* LaAuGe (#186): PBE mass density 9.38 g/cm³, cohesive energy (E_coh) 4.56 eV/atom, DOS at EF 0.17 per eV per atom
* LaAgOSe (Cmme): r²SCAN mass density 6.75 g/cm³, E_compound − E_competing phases 22 meV atom⁻¹, cohesive energy (E_coh) 5.24 eV/atom